r²SCAN+rVV10 gives monoclinic Tl3Mn2USe6 (space group C2/m) a formation enthalpy of -0.91 eV atom⁻¹.
r2SCAN predicts that monoclinic Mg8PdZn2 (space group C2/m) has a ħω_p of 5.99 eV, an RMS Fermi velocity of 9.77 ×10⁵ m/s, a ρ_0 × λ of 14.1 ×10⁻¹⁶ Ω m², a ħω_p,min of 5.61 eV, a maximum plasma frequency of 6.41 eV and a ρλ along the most favorable axis of 12.1 ×10⁻¹⁶ Ω m².
r²SCAN+U gives TlNpBr5 (space group C2/c) a Tl 6s electron count per atom (filled states) of 2.0, a normalized first moment of the occupied Tl 6s projected density of states about the VBM of -3.48 eV, a Tl 6p electron count per atom (filled states) of 0.7, a Np 6d electron count per atom (filled states) of 2.2, a Np 5f electron count per atom (filled states) of 3.8 and a normalized first moment of the occupied Np 5f projected density of states about the VBM of -1.33 eV.
r2SCAN predicts that orthorhombic Al2HfO5 (space group Cmcm) has a c-axis hole mass m_h,c of 0.75 m0, a b-axis hole effective mass of 1.6 m0 and a m*_h,a of 3.7 m0.
r2SCAN predicts that orthorhombic Ba2Pd5Ge3 (space group Ibam) has a ħω_p of 3.05 eV, an RMS Fermi velocity of 3.59 ×10⁵ m/s, a ρ_0 × λ of 21.1 ×10⁻¹⁶ Ω m², a ħω_p,min of 2.60 eV, a maximum plasma frequency of 3.70 eV and a ρλ along the most favorable axis of 14.7 ×10⁻¹⁶ Ω m².
r2SCAN predicts that tetragonal Sr2Mg3In4Al (space group P-4m2) has a mean Sr Bader volume of 22.3 Å³, a mean Mg Bader volume of 9.5 Å³, a mean In Bader volume of 43.3 Å³ and a mean Al Bader volume of 24.1 Å³.
r²SCAN+rVV10 predicts that rhombohedral Sb3As2 (space group R-3m) has an elastic stiffness constant C11 of 116 GPa, an elastic stiffness constant C12 of 42.5 GPa, an elastic stiffness constant C13 of 60.3 GPa, an elastic stiffness constant C33 of 99.6 GPa, an elastic stiffness constant C44 of 53.0 GPa and an elastic stiffness constant C14 of -22.5 GPa.
r2SCAN predicts that trigonal AcGeRuO6 (space group P-31c) has a Ge 4p electron count per atom (filled states) of 0.9, a normalized first moment of the occupied Ge 4p projected density of states about the VBM of -4.86 eV, a Ru 4d electron count per atom (filled states) of 5.5, a normalized first moment of the occupied Ru 4d projected density of states about the VBM of -3.99 eV, an O 2p electron count per atom (filled states) of 4.8 and a normalized first moment of the occupied O 2p projected density of states about the VBM of -2.92 eV.